Computed values

According to r2SCAN+SOC, trigonal Ga1 In1 Se1 Te1 [P3m1, #156] has a valence-band spin-splitting energy of 110 meV, a conduction-band spin splitting of 31 meV and a linear spin-splitting coefficient of the conduction band of 0.64 eV Å.
According to r2SCAN+SOC, orthorhombic hafnia (HfO2) [P2_12_12, #18] has a valence-band spin-splitting energy of 9 meV, a valence-band spin-splitting strength α_v of 0.10 eV Å, a conduction-band spin splitting of 0.00 meV and a linear spin-splitting coefficient of the conduction band of 0.06 eV Å.
According to r2SCAN+SOC, monoclinic C6H8K2O8 [P2_1/c, #14] has a valence-band spin-splitting energy of 0.00 meV, a valence-band spin-splitting strength α_v of 0.00 eV Å, a conduction-band spin splitting of 0.00 meV and a linear spin-splitting coefficient of the conduction band of 0.00 eV Å.
According to r2SCAN+SOC, C22H28N2O2S2 [C2] has a valence-band spin-splitting energy of 0.00 meV and a conduction-band spin splitting of 0.00 meV.
At the r2SCAN+SOC level, monoclinic Ba2 K1 O6 Tc1 [P2_1/c, #14] shows a valence-band spin-splitting energy of 0.00 meV, a valence-band spin-splitting strength α_v of 0.00 eV Å, a conduction-band spin splitting of 0.00 meV and a linear spin-splitting coefficient of the conduction band of 0.00 eV Å.
According to r2SCAN+SOC, tetragonal Cl4 Pb1 Ra1 [P4/mmm, #123] has a valence-band spin-splitting energy of 0.00 meV, a valence-band spin-splitting strength α_v of 0.00 eV Å, a conduction-band spin splitting of 0.00 meV and a linear spin-splitting coefficient of the conduction band of 0.00 eV Å.
According to r2SCAN+SOC, tetragonal Ac1 Na1 O8 Te2 [I-4, #82] has a valence-band spin-splitting energy of 91 meV and a conduction-band spin splitting of 0.00 meV.
At the r2SCAN+SOC level, K2NaBrF2 [P4/mmm] shows a valence-band spin-splitting energy of 0.00 meV, a valence-band spin-splitting strength α_v of 0.00 eV Å, a conduction-band spin splitting of 0.00 meV and a linear spin-splitting coefficient of the conduction band of 0.00 eV Å.
According to r2SCAN+SOC, rhombohedral ordered Sn0.25Ge0.75Te [R3m, #160] has a valence-band spin-splitting energy of 4 meV, a valence-band spin-splitting strength α_v of 0.42 eV Å and a conduction-band spin splitting of 21 meV.
According to r2SCAN+SOC, tetragonal K2 O1 P2 Sc2 [I4/mmm, #139] has a valence-band spin-splitting energy of 0.00 meV, a valence-band spin-splitting strength α_v of 0.00 eV Å, a conduction-band spin splitting of 0.00 meV and a linear spin-splitting coefficient of the conduction band of 0.00 eV Å.
According to r2SCAN+SOC, monoclinic H13 N3 O8 S2 [C2, #5] has a valence-band spin-splitting energy of 0.00 meV and a conduction-band spin splitting of 0.00 meV.
According to r2SCAN+SOC, orthorhombic Ca1 O2 Zn1 [Pnma, #62] has a valence-band spin-splitting energy of 0.00 meV, a valence-band spin-splitting strength α_v of 0.00 eV Å, a conduction-band spin splitting of 0.00 meV and a linear spin-splitting coefficient of the conduction band of 0.00 eV Å.
According to r2SCAN+SOC, rhombohedral Al1 S1 Si1 [R-3m, #166] has a valence-band spin-splitting energy of 0.00 meV, a valence-band spin-splitting strength α_v of 0.00 eV Å, a conduction-band spin splitting of 0.00 meV and a linear spin-splitting coefficient of the conduction band of 0.00 eV Å.
According to r2SCAN+SOC, orthorhombic C10H6O4 [Fdd2, #43] has a valence-band spin-splitting energy of 0.00 meV and a conduction-band spin splitting of 0.00 meV.
According to r2SCAN+SOC, cubic F6 In2 Mg1 Zn1 [Fm-3m, #225] has a valence-band spin-splitting energy of 0.00 meV, a valence-band spin-splitting strength α_v of 0.00 eV Å, a conduction-band spin splitting of 0.00 meV and a linear spin-splitting coefficient of the conduction band of 0.00 eV Å.
At the r2SCAN+SOC level, orthorhombic lanthanum dititanate [Cmc2_1, #36] shows a valence-band spin-splitting energy of 3 meV and a conduction-band spin splitting of 0.00 meV.
According to r2SCAN+SOC, Rb3K4AgF8 [C2/m] has a valence-band spin-splitting energy of 0.00 meV, a valence-band spin-splitting strength α_v of 0.00 eV Å, a conduction-band spin splitting of 0.00 meV and a linear spin-splitting coefficient of the conduction band of 0.00 eV Å.
According to r2SCAN+SOC, monoclinic I2 S2 Sn3 [C2/m, #12] has a valence-band spin-splitting energy of 0.00 meV, a valence-band spin-splitting strength α_v of 0.00 eV Å, a conduction-band spin splitting of 0.00 meV and a linear spin-splitting coefficient of the conduction band of 0.00 eV Å.
At the r2SCAN+SOC level, Na2Ba2UO2S4 [P-1] shows a valence-band spin-splitting energy of 0.00 meV, a valence-band spin-splitting strength α_v of 0.00 eV Å, a conduction-band spin splitting of 0.00 meV and a linear spin-splitting coefficient of the conduction band of 0.00 eV Å.
According to r2SCAN+SOC, monoclinic At4 Mg1 Pb1 [C2/m, #12] has a valence-band spin-splitting energy of 0.00 meV, a valence-band spin-splitting strength α_v of 0.00 eV Å, a conduction-band spin splitting of 0.00 meV and a linear spin-splitting coefficient of the conduction band of 0.00 eV Å.
At the r2SCAN+SOC level, As2S5 [C2/c] shows a valence-band spin-splitting energy of 0.00 meV, a valence-band spin-splitting strength α_v of 0.00 eV Å, a conduction-band spin splitting of 0.00 meV and a linear spin-splitting coefficient of the conduction band of 0.00 eV Å.
At the r2SCAN+SOC level, monoclinic Ag1 As1 O1 S1 [P2_1, #4] shows a valence-band spin-splitting energy of 7 meV, a conduction-band spin splitting of 7 meV and a linear spin-splitting coefficient of the conduction band of 0.13 eV Å.
According to r2SCAN+SOC, triclinic C17H16ClN3O2 [P-1, #2] has a valence-band spin-splitting energy of 0.00 meV, a valence-band spin-splitting strength α_v of 0.00 eV Å, a conduction-band spin splitting of 0.00 meV and a linear spin-splitting coefficient of the conduction band of 0.00 eV Å.
At the r2SCAN+SOC level, K3Nb3O6(BO3)2 [P31m] shows a valence-band spin-splitting energy of 0.00 meV and a conduction-band spin splitting of 0.00 meV.